DFT results

| formula | space group | system | method | remark | formation energy [eV per atom] | lab value |
|---|---|---|---|---|---|---|
| ScZn2Te3F | P-6m2 | - | GGA-PBEsol | - | -1.02 | - |
| NbZrTaO6 | P3m1 | - | GGA-PBE | - | -2.67 | - |
| Au2In3Sn | R-3m | R-3m order with 50% unlike pairs | r²SCAN | - | -0.26 | - |
| MoReSe4 | P-6m2 | - | GGA-PBEsol | doubtful: it includes the strain energy of another functional's geometry | -0.41 | - |
| K2TiAs2 | Ibam | - | rev-vdW-DF2 | doubtful: it includes the strain energy of another functional's geometry | -0.65 | - |
| KSrAu2Al2 | Cm | - | GGA-PBE | - | -0.35 | - |
| H4MgZnO4 | C2/m | - | PBE+D3(BJ) | - | -1.49 | - |
| Fe5Co3Mn2 | P4/mmm | - | LDA | - | 0.08 | - |
| C3Si5 | Amm2 | - | r²SCAN | doubtful: it includes the strain energy of another functional's geometry | 0.52 | - |
| TiNb2TaC4 | P2/m | - | GGA-PBE | - | -0.73 | - |
| TmMn2Si | P6_3/mmc | - | GGA-PBE | - | -0.34 | - |
| MgFe2B2 | I4/mmm | - | GGA-PBE | not the ground state | -0.19 | - |
| HfZrSi2S8 | I-4m2 | - | GGA-PBEsol | - | -1.07 | - |
| ZrTaSi2 | Immm | - | r²SCAN | doubtful: it includes the strain energy of another functional's geometry | -0.36 | - |
| Na4Au3 | Cmmm | - | MACE-MPA-0 (machine-learned potential) | - | -0.26 | - |
| Ba2CaSn3O9 | P4/mmm | - | GGA-PBE | - | -2.14 | - |
| Sc3InN4 | Pm-3m | - | WC | doubtful: it includes the strain energy of another functional's geometry | -1.46 | - |
| NaCl-type SnSe | - | - | GGA-PBE | doubtful: it includes the strain energy of another functional's geometry | -0.43 | SnSe (Pnma): formation enthalpy -94.1 kJ/mol (298 K) |
| SnSi11 | C2 | - | r²SCAN | - | 0.05 | - |
| Mn3PtRu2Sb3 | P3m1 | - | PET-OMat-S (machine-learned potential) | - | -0.09 | - |
| V2O2Te | I4_1md | - | GGA-PBEsol | - | -1.42 | - |
| TaWS2Te2 | P-6m2 | - | revTPSS | doubtful: it includes the strain energy of another functional's geometry | -0.57 | - |
| cubic perovskite KMnF3 | - | - | GGA-PBE | not the ground state | -2.58 | - |
| GaAlNAs | P3m1 | - | GGA-PBEsol | - | -0.36 | - |
| LiGaSSe | P-6m2 | - | optB88-vdW | doubtful: it includes the strain energy of another functional's geometry | -0.53 | - |
| NbWO5 | I4mm | - | GGA-PBE | doubtful: it includes the strain energy of another functional's geometry | -2.26 | - |
| Sn5Si3 | P3m1 | - | GGA-PBEsol | - | 0.18 | - |
| CsNa2NiF5 | P4/mbm | - | PBE+U | - | -2.55 | - |
| CoPtGe2Si2 | R-3m | - | SevenNet-l3i5 (machine-learned potential) | - | -0.34 | - |
| Au4OS | P-43m | - | GGA-PBE | - | -0.02 | - |
| t-HfO2 | - | - | GGA-PBE | doubtful: it includes the strain energy of another functional's geometry | -3.57 | HfO2 (phase not stated): formation enthalpy -1146 kJ/mol |
| Zr3N4 | I-43d | - | GGA-PBEsol | - | -1.42 | - |